Simulation summary

At the DFT-HSE06 level, In3PAsSb (space group Pm, No. 6) shows a theoretical ε(lowest unoccupied) − ε(highest occupied) of 0.163 eV.

At the DFT-PBEsol level, Sr substituting for Mg (4-fold site) in Mg3BN3 (space group P4/mmm) (1 in 12) shows a theoretical ε(lowest unoccupied) − ε(highest occupied) of 0.000 eV.

According to DFT-HSE06, substitutional ruthenium on the indium site (Ru_In) (site 1 of 4) in In2AlP2As (space group P3m1, No. 156) (1 in every 16 substituted) has a theoretical ε(lowest unoccupied) − ε(highest occupied) of 0.000 eV.

At the r²SCAN+rVV10 level, Sr3Ga2Sn3 (space group P21/m) shows a theoretical ε(lowest unoccupied) − ε(highest occupied) of 0.000 eV.

According to r²SCAN+rVV10, Pb substituting for Si in RbAu3Si (space group R3) (1 in 7) has a theoretical ε(lowest unoccupied) − ε(highest occupied) of 0.061 eV.

At the DFT-PBEsol level, Si substituting for Sn in AgBiSnS4 (space group Imma) (1 in 4) shows a theoretical ε(lowest unoccupied) − ε(highest occupied) of 0.034 eV.

At the MGGAC level, a neutral vacancy on the phosphorus sublattice (V_P) (site 4 of 4) in InAl7P4As4 (space group Pm, No. 6) (periodic cell with 32 atoms) shows a theoretical ε(lowest unoccupied) − ε(highest occupied) of 0.000 eV.

According to DFT-HSE06, substitutional cadmium on the copper site (Cd_Cu) in SrCuBi (space group P63/mmc, No. 194) (1 in every 8 substituted) has a theoretical ε(lowest unoccupied) − ε(highest occupied) of 0.000 eV.

According to DFT-HSE06, Sn substituting for In in InAl5PAs5 (space group P3m1) (1 in 4) has a theoretical ε(lowest unoccupied) − ε(highest occupied) of 0.000 eV.

According to DFT-PBEsol, Sn4Ge2S3Te3 (space group Pm, No. 6) has a theoretical ε(lowest unoccupied) − ε(highest occupied) of 0.000 eV.

According to DFT-r2SCAN, substitutional tellurium on the bromine site (Te_Br) in a sheet of YFBr2 (1 in every 18 substituted) has a theoretical ε(lowest unoccupied) − ε(highest occupied) of 1.298 eV.

According to DFT-PBEsol, substitutional cobalt on the zinc site (Co_Zn) in chalcopyrite ZnSiAs2 (1 in every 8 substituted) has a theoretical ε(lowest unoccupied) − ε(highest occupied) of 0.000 eV.

At the DFT-r2SCAN level, In6NPAs4 (space group C2) shows a theoretical ε(lowest unoccupied) − ε(highest occupied) of 0.028 eV.

According to DFT-HSE06, Ge substituting for P (site 1 of 4) in Al8P5Sb3 (space group Amm2) (1 in 20) has a theoretical ε(lowest unoccupied) − ε(highest occupied) of 0.000 eV.

At the DFT (LDA) level, Ba3Ti2S7 (space group I4/mmm, No. 139) shows a theoretical ε(lowest unoccupied) − ε(highest occupied) of 0.000 eV.

According to AM05, Ge substituting for Al (site 1 of 5) in InAl5AsSb5 (space group P3m1) (1 in 20) (remark: doubtful: the moment doesn't fit the electron count, so bands are partly filled on this k-mesh) has a theoretical ε(lowest unoccupied) − ε(highest occupied) of 0.000 eV.